First-principles data

An O atom (bonded to 3 In and 1 Ga at 1.96 to 2.25 Å) in amorphous oxide of In and Ga in the atomic ratio 1:1 (defect-free quenched configuration #7) was studied in DFT-r2SCAN (remark: such values missed their lab check; a learned potential made the glass), where its quadrupole coupling C_Q of ¹⁷O equals -1.79 MHz and its field-gradient asymmetry η equals 0.27.
Within HSE06 on r²SCAN geometries, an O atom (bonded to 1 In and 2 Ga at 1.84 to 2.09 Å) in amorphous In-Ga oxide (In:Ga = 1:2) (defect-free, quenched sample 4) (remark: such values missed their lab check; a learned potential made the glass) is found to have a quadrupole coupling C_Q of ¹⁷O of 5.11 MHz.
An O atom (bonded to 3 Ga; 3.77 Å from the defect) at interstitial H (charge -1; as a hydroxyl; nearest metals In at 2.5 Å, Ga at 2.6 Å, Ga at 2.6 Å, In at 3.0 Å and Ga at 3.2 Å) in amorphous In-Ga oxide (In:Ga = 1:5) was studied in DFT-r2SCAN (remark: such values missed their lab check; a learned potential made the glass; metals trap two of the electrons, and in HSE06 such forms are almost never as stable as charge +1), where its quadrupole coupling C_Q of ¹⁷O equals 6.91 MHz and its field-gradient asymmetry η equals 0.56.
Within HSE06 on r²SCAN geometries, an O atom (bonded to 2 In and 2 Zn at 1.94 to 2.35 Å) in amorphous In-Ga-Zn-O (In:Ga:Zn = 2:3:1) (defect-free quenched configuration #4) (remark: such values missed their lab check; a learned potential made the glass) is found to have a quadrupole coupling C_Q of ¹⁷O of -3.35 MHz.
Within LAK on r²SCAN geometries, an O atom (bonded to 2 Ga and 1 Zn; 3.41 Å from the defect) at an O vacancy (charge 0; the missing O was bonded to 2 Ga and 1 Zn; nearest metals Ga at 1.6 Å, Zn at 1.7 Å, Ga at 2.8 Å, Zn at 3.0 Å and Ga at 3.2 Å) in amorphous Ga-Zn oxide (Ga:Zn = 1:1) (remark: such values missed their lab check; a learned potential made the glass) is found to have a quadrupole coupling C_Q of ¹⁷O of 4.08 MHz.
Within HSE06 on r²SCAN geometries, an O atom (bonded to 2 In and 2 Zn at 1.97 to 2.23 Å) in amorphous In-Zn oxide (In:Zn = 2:1) (defect-free, quenched sample 3) (remark: such values missed their lab check; a learned potential made the glass) is found to have a quadrupole coupling C_Q of ¹⁷O of -0.82 MHz.
Within LAK on r²SCAN geometries, an O atom (bonded to 2 Ga and 1 Zn; 2.16 Å from the defect) at an O vacancy with one H 3.6 Å away (charge -1; as H on metal; the missing O was bonded to 2 Ga and 1 Zn; the metals nearest to the vacant site are Ga at 1.5 Å, Ga at 1.6 Å, Zn at 2.1 Å, Ga at 3.2 Å and Ga at 3.2 Å) in amorphous Ga-Zn oxide (Ga:Zn = 2:1) (remark: such values missed their lab check; a learned potential made the glass; metals trap two of the electrons; includes a lasting rearrangement of the glass; the sign means little, as η is near 1) is found to have a quadrupole coupling C_Q of ¹⁷O of -3.68 MHz.
Within LAK on r²SCAN geometries, an O atom (bonded to 2 In and 1 Ga; 3.00 Å from the defect) at an O vacancy (charge +2; the missing O was bonded to 3 In and 1 Ga; nearest metals In at 2.3 Å, In at 2.4 Å, Ga at 2.4 Å, In at 2.5 Å and Ga at 3.7 Å) in amorphous In-Ga-Zn-O (In:Ga:Zn = 3:2:1) (remark: such values missed their lab check; a learned potential made the glass) is found to have a quadrupole coupling C_Q of ¹⁷O of 4.81 MHz.